r2SCAN meta-GGA run on Ag4SbBi (space group F-43m, no. 216) finished: near-Fermi-level density of states (DOS, window half-width ≈ 0.4 eV) = 0.358 states/eV per atom
DFT (PBEsol) run on InSn (space group P4/nmm, no. 129), 2/2 superlattice finished: near-Fermi-level density of states (DOS, window half-width ≈ 0.4 eV) = 0.487 states/eV per atom
rVV10 run on HfVSe2S2 (space group P-3m1), 2 + 2 superlattice finished: near-Fermi-level density of states (DOS, window half-width ≈ 0.4 eV) = 0.536 states/eV per atom, spin polarization P close to the Fermi level = 74.90 %, highest spin magnetic moment among all atomic sites = 1.157 μ_B
r²SCAN-L run on ordered PtIn0.5Ga0.5Si (space group P2_1/m, no. 11), 2/2 superlattice finished: near-Fermi-level density of states (DOS, window half-width ≈ 0.4 eV) = 0.327 states/eV per atom
r2SCAN meta-GGA run on Cu2Sn (space group Pnma, no. 62) finished: near-Fermi-level density of states (DOS, window half-width ≈ 0.4 eV) = 0.289 states/eV per atom
DFT-LDA run on PdNi2 (space group P-3m1, no. 164) finished: near-Fermi-level density of states (DOS, window half-width ≈ 0.4 eV) = 1.543 states/eV per atom, spin polarization P close to the Fermi level = -61.50 %, highest spin magnetic moment among all atomic sites = 0.718 μ_B
DFT (PBEsol) run on CoNiInBi (space group Pmn2_1, no. 31) finished: near-Fermi-level density of states (DOS, window half-width ≈ 0.4 eV) = 0.823 states/eV per atom
MVS run on ordered Hf0.5Zr0.5CuSn2 (space group P4mm, no. 99) finished: near-Fermi-level density of states (DOS, window half-width ≈ 0.4 eV) = 0.401 states/eV per atom